Calculated properties

Crystal	Symmetry	Case	Theory	Remark	Result
CH3O adsorbed on Ru(0001) precovered with 1.9 chd per nm²	-	1.59 nm² cell, chd: 1,3-cyclohexadiene	r2SCAN+rVV10//rev-vdW-DF2	the same calculation in rev-vdW-DF2 missed its lab check on clean surfaces	formation energy w.r.t. CH4(g) + H2O(g) + H2(g) 0.49 eV
gold dialuminide (AuAl2)	#225	Zr substitutional on Au (Zr(Au))	r²SCAN	not checked against measurements	solution energy of Zr relative to bulk Zr and bulk Au 3.57 eV
aqueous conversion of [Hf(C2H5O2)(OH)5]²⁻ (octahedral, singlet, ligand bound by 1 alcohol O, protonated at alcohol O) to [Hf(C2H4O2)(OH)4]²⁻ (octahedral, singlet, ligand bound by 2 alcohol O)	-	balanced by liquid water; ligand, in any protonation state: ethylene glycol	r2SCAN-D4/SMD//B3LYP-D4 with no outer waters	not checked against measurements	change in standard Gibbs free energy at 25 °C -3.6 kJ mol⁻¹
gaseous InO	-	name: indium monoxide	r2SCAN-D4//ωB97X-D3(BJ)	not checked against measurements; this method's vertical and adiabatic electronic energies are in an impossible order, so at least one is poor	ionization energy without geometry relaxation 9.01 eV; IP_ad (cation is a complex of weakly interacting fragments) 9.13 eV
rutile titanium(IV) oxide	-	Mn substitutional on Ti (Mn(Ti)), total magnetic moment 4 μB for q = +1 and 3 μB for q = 0	DD-r2SCAN + one-dimensional multiphonon theory with HSE06 coupling	the same atoms are lower as another defect; depends on the cell's size; the host also self-traps holes; from an extrapolated curve; such values missed their lab check badly, and real capture can be far faster	direct MPE hole capture cross section at 300 K (initial charge 0) 3.2e-15 cm²
amorphous Ga-Zn oxide (Ga:Zn = 5:1)	-	Ga atom (bonded to 4 O; to 5 O without the defect; 2.54 Å from the defect) at interstitial H (charge -1; as a hydroxyl; nearest metals Ga at 2.4 Å, Ga at 2.5 Å, Ga at 2.6 Å, Ga at 3.1 Å and Ga at 3.2 Å)	r²SCAN	not checked against measurements; a learned potential made the glass; metals trap two of the electrons; includes a lasting rearrangement of the glass; without the cell's charged background, about 0.2 eV higher per unit of positive charge; with the core hole its sign may differ	Ga 1s binding energy shift without final-state effects, relative to the Ga average in the defect-free film 0.35 eV; initial-state Ga 1s core-level binding energy shift relative to the same atom in the defect-free structure 0.23 eV
clean TiN(100) surface	-	one impact of a neutral 25 eV Ar atom, normal incidence, impact line 0.63 Å from a top N atom and 1.49 Å from a Ti atom 0.2 Å below the top, slab at 0 K, at peak force on the projectile	r2SCAN molecular dynamics	one trajectory, not a mean	force felt by the impacting particle 21.2 eV/Å; distance between the projectile and the nearest Ti atom 1.81 Å; depth of the projectile relative to the highest host atom (positive below, negative above) -0.83 Å; projectile kinetic energy 4.39 eV
amorphous In-Ga-Zn oxide (In:Ga:Zn = 5:1:6)	-	O atom (bonded to 2 In and 2 Zn; 2.97 Å from the defect) at an O vacancy holding one H (charge -1; as H on metal; the missing O was bonded to 1 In and 2 Zn; nearest metals Zn at 1.9 Å, Zn at 2.0 Å, In at 2.4 Å, In at 2.7 Å and Zn at 2.8 Å)	HSE06 on r2SCAN geometries	such values missed their lab check; a learned potential made the glass; metals trap two of the electrons, and in HSE06 such forms are almost never as stable as charge +1; the sign means little, as η is near 1	¹⁷O NMR quadrupolar coupling parameter C_Q 2.90 MHz